Calculated properties

- the reaction RhCl(PF3)2* + Si* → Rh(PF3)2* + SiCl* on Rh(111) precovered with 10.2 Si per nm², 1.57 nm² cell: rev-vdW-DF2 (remark: the barrier may be too low, as DFT didn't follow the whole path) d(Rh–Cl) at the transition state for the bond being cleaved 3.02 Å, d(Cl–Si) at the transition state for the incipient bond 2.60 Å, imaginary frequency of the transition state (magnitude, rigid slab) 77 cm^-1, net adsorbate charge at the transition state from Bader analysis -0.39 e, zero-point vibrational energy correction to the forward reaction barrier -0.01 eV
- the reaction RhCl* → Rh* + Cl* on Al/Rh-terminated RhAl(110): rev-vdW-DF2 d(Rh–Cl) at the transition state for the bond being cleaved 2.81 Å, imaginary frequency of the transition state (magnitude, rigid slab) 75 cm^-1, net adsorbate charge at the transition state from Bader analysis -1.46 e, zero-point vibrational energy correction to the forward reaction barrier -0.01 eV
- the reaction RhCl3* → RhCl2* + Cl* on Si-terminated MnP-type RhSi(011) (axes b < a < c) precovered with 3.8 N(CH3)2 per nm², 1.58 nm² cell: rev-vdW-DF2 (remark: the layer rearranges into a higher form than its reference, and a lower one may exist) d(Rh–Cl) at the transition state for the bond being cleaved 3.29 Å, imaginary frequency of the transition state (magnitude, rigid slab) 17 cm^-1, net adsorbate charge at the transition state from Bader analysis -1.78 e, zero-point vibrational energy correction to the forward reaction barrier -0.01 eV